compound & symmetry & theory & mean electron mass [m_e] \\
\hline
Ni3Ti2Te3O16 & Cm & r²SCAN+U & 0.76 \\
triclinic C11H19N3O6 & #2 & r²SCAN+rVV10 & 10.00 \\
monoclinic C13H19NO5 & #4 & r²SCAN+rVV10 & 5.60 \\
orthorhombic Ba3MgSi2 & #72 & DFT-r2SCAN & 0.33 \\
C5H4O2N2 & P21 & r²SCAN+rVV10 & 7.30 \\
trigonal NaCoScCl6 & #163 & r²SCAN+U & 49.00 \\
monoclinic Sr(N3)Cl & #11 & DFT-r2SCAN & 1.20 \\
monoclinic RbCo2F6 & #12 & r²SCAN+U & 10.00 \\